DFT results

Crystal; Space group; System; Theory; Pair separation r(Zr–F) for the most stable structure identified [Å]
cubic Cu; Fm-3m; Zr_Cu–F_Cu defect pair, periodic simulation cell of 108 sites; r²SCAN; 2.05